DFT results

| formula | symmetry | case | theory | remark | result |
|---|---|---|---|---|---|
| rhombohedral LaNiO3 | R-3c, no. 167 | - | HSE | doubtful: it includes the strain energy of another functional's geometry | E_form -2.23 eV atom⁻¹ |
| monoclinic NaY2AgSe4 | P2/m, no. 10 | - | GGA-PBEsol | without LO-TO splitting | maximum zone-center phonon frequency (no LO-TO splitting) 217 cm⁻¹ |
| tetragonal CsLiZnS2 | I-4m2, no. 119 | - | r²SCAN | - | mean atomic volume 23.1 A^3/atom |
| monoclinic tungsten trisulfide | P21/c, no. 14 | - | r²SCAN | doubtful: it includes the strain energy of another functional's geometry | E_form -0.40 eV atom⁻¹ |
| orthorhombic FePt5 | Cmmm, no. 65 | - | PBEsol+SOC | - | mean density of states in a window of roughly ±0.2 eV centred on E_F 1.036 states/eV per atom; largest atomic spin magnetic moment 3.195 μ_B; largest magnitude of the atomic orbital moment μ_L 0.053 μ_B |
| orthorhombic Ag3Cu | Pmm2, no. 25 | - | HSE | - | mean atomic volume 16.5 A^3/atom |
| monoclinic HfTaZrSi6 | P2, no. 3 | - | r²SCAN+D3(BJ) | - | mean density of states in a window of roughly ±0.2 eV centred on E_F 0.247 states/eV per atom |
| cubic beryllium telluride | F-43m, no. 216 | -0.75% [110] uniaxial strain | PET-OMat-S (machine-learned potential) | - | mean atomic volume 22.6 A^3/atom |
| orthorhombic Cu3NbS2Te2 | Cmm2, no. 35 | in the unit cell of Cu3VS2Te2 | r²SCAN | - | mean nearest-neighbour (NN) spacing 2.379 Å; ⟨d_NN⟩ (Nb site, 2-fold coordination) 2.312 Å |
| orthorhombic TaRh2 | Cmmm, no. 65 | -0.8% (001) biaxial strain | r²SCAN | - | mean density of states in a window of roughly ±0.2 eV centred on E_F 0.464 states/eV per atom; strain energy 2.383 meV atom⁻¹; mean in-plane stress σ_∥ (positive = tensile) -3.223 GPa |
| CsCl-type PdCu | - | P = 12 GPa | MS-B86bl | - | mean density of states in a window of roughly ±0.2 eV centred on E_F 0.969 states/eV per atom; mean Fermi velocity ⟨v_F⟩ 3.263 10⁵ m/s |
| orthorhombic K4Br2IClF4 | Amm2, no. 38 | - | r²SCAN | - | lowest ω_opt(Γ) (< 0 if imaginary) 28.24 cm⁻¹; average high-frequency dielectric constant 2.641; long-wavelength refractive index n_∞ averaged over polarisation directions 1.625 |